When ScCrSi (space group Pnma) is calculated with r2SCAN meta-GGA, the resistivity times mean free path along worst axis is 68.2 ×10⁻¹⁶ Ω m². When monoclinic La2RhGa2 (space group C2/m, #12) is calculated with r2SCAN meta-GGA, the resistivity times mean free path along worst axis is 30.9 ×10⁻¹⁶ Ω m². When orthorhombic SrLaRh2Al4 (space group Amm2, #38) is calculated with r2SCAN meta-GGA, the resistivity times mean free path along worst axis is 24.6 ×10⁻¹⁶ Ω m². When tetragonal CaLaIn2 (space group P4/mmm, #123) is calculated with r2SCAN meta-GGA, the resistivity times mean free path along worst axis is 19.4 ×10⁻¹⁶ Ω m². We ran r2SCAN meta-GGA on monoclinic YPd2Zn2 (space group P21/m, #11) and found that its resistivity times mean free path along worst axis is 18.7 ×10⁻¹⁶ Ω m². When rhombohedral TaV2W2 (space group R-3m, #166) is calculated with r2SCAN meta-GGA, the resistivity times mean free path along worst axis is 7.75 ×10⁻¹⁶ Ω m². When Ir2HfIn (space group I4/mmm) is calculated with r2SCAN meta-GGA, the resistivity times mean free path along worst axis is 74.4 ×10⁻¹⁶ Ω m². We ran r2SCAN meta-GGA on orthorhombic Mg5AgIn6 (space group Immm, #71) and found that its resistivity times mean free path along worst axis is 10.8 ×10⁻¹⁶ Ω m². When Ta10Nb (space group C2/m) is calculated with r2SCAN meta-GGA, the resistivity times mean free path along worst axis is 6.16 ×10⁻¹⁶ Ω m². We ran r2SCAN meta-GGA on tetragonal Y2Rh4ZnGa3 (space group P-4m2, #115) and found that its resistivity times mean free path along worst axis is 25.9 ×10⁻¹⁶ Ω m². When tetragonal Sc4Rh5Zn (space group P4/mmm, #123) is calculated with r2SCAN meta-GGA, the resistivity times mean free path along worst axis is 21.6 ×10⁻¹⁶ Ω m². When hexagonal Nb4SnC2As (space group P-6m2, #187) is calculated with r2SCAN meta-GGA, the resistivity times mean free path along worst axis is 23.4 ×10⁻¹⁶ Ω m². When orthorhombic NiGa3 (space group Cmcm, #63) is calculated with r2SCAN meta-GGA, the resistivity times mean free path along worst axis is 15.1 ×10⁻¹⁶ Ω m². We ran r2SCAN meta-GGA on Ba2MgAu4Sn3 (space group P-4m2) and found that its resistivity times mean free path along worst axis is 28.1 ×10⁻¹⁶ Ω m². We ran r2SCAN meta-GGA on orthorhombic LaCu4Ga (space group Cmmm, #65) and found that its resistivity times mean free path along worst axis is 15.3 ×10⁻¹⁶ Ω m². When orthorhombic Y2NiPdGa4 (space group Amm2, #38) is calculated with r2SCAN meta-GGA, the resistivity times mean free path along worst axis is 23.2 ×10⁻¹⁶ Ω m². We ran r2SCAN meta-GGA on orthorhombic La3Ag2Al9 (space group Immm, #71) and found that its resistivity times mean free path along worst axis is 31.0 ×10⁻¹⁶ Ω m². When tetragonal Y2MgAu4In (space group P4/mmm, #123) is calculated with r2SCAN meta-GGA, the resistivity times mean free path along worst axis is 12.2 ×10⁻¹⁶ Ω m². When hexagonal Sr6PtSb2 (space group P-62m, #189) is calculated with r2SCAN+rVV10, the resistivity times mean free path along worst axis is 396 ×10⁻¹⁶ Ω m² and the spin polarisation of current is 8 %. We ran r2SCAN meta-GGA on monoclinic Y2Mg3Ag2 (space group C2/m, #12) and found that its resistivity times mean free path along worst axis is 28.4 ×10⁻¹⁶ Ω m². When rhombohedral MgAg6 (space group R-3m, #166) is calculated with r2SCAN meta-GGA, the resistivity times mean free path along worst axis is 10.0 ×10⁻¹⁶ Ω m². We ran r2SCAN meta-GGA on hexagonal Ti6MoBi2 (space group P-62m, #189) and found that its resistivity times mean free path along worst axis is 40.1 ×10⁻¹⁶ Ω m². We ran r2SCAN meta-GGA on monoclinic Pt3Ga5Ge (space group C2/c, #15) and found that its resistivity times mean free path along worst axis is 12.2 ×10⁻¹⁶ Ω m². We ran r2SCAN+rVV10 on ZrSb (space group P63/mmc) and found that its resistivity times mean free path along worst axis is 26.5 ×10⁻¹⁶ Ω m². We ran r2SCAN meta-GGA on tetragonal La2NiIr4Ge3 (space group P-4m2, #115) and found that its resistivity times mean free path along worst axis is 137 ×10⁻¹⁶ Ω m². We ran r2SCAN meta-GGA on orthorhombic Sc2Au8Al (space group Immm, #71) and found that its resistivity times mean free path along worst axis is 43.4 ×10⁻¹⁶ Ω m². When orthorhombic Y5Rh6Zn (space group Immm, #71) is calculated with r2SCAN meta-GGA, the resistivity times mean free path along worst axis is 28.9 ×10⁻¹⁶ Ω m². We ran r2SCAN meta-GGA on Pd6PtGe (space group Cmmm) and found that its resistivity times mean free path along worst axis is 13.2 ×10⁻¹⁶ Ω m². When tetragonal Sr2Ir4Ge3Sb (space group P-4m2, #115) is calculated with r2SCAN meta-GGA, the resistivity times mean free path along worst axis is 53.1 ×10⁻¹⁶ Ω m². We ran r2SCAN meta-GGA on ScMg3Cu4 (space group P4/mmm) and found that its resistivity times mean free path along worst axis is 10.4 ×10⁻¹⁶ Ω m². When tetragonal SrCu4Al2 (space group I4/mcm, #140) is calculated with r2SCAN meta-GGA, the resistivity times mean free path along worst axis is 16.8 ×10⁻¹⁶ Ω m². We ran r2SCAN meta-GGA on orthorhombic MnZn5 (space group Amm2, #38) and found that its resistivity times mean free path along worst axis is 21.5 ×10⁻¹⁶ Ω m².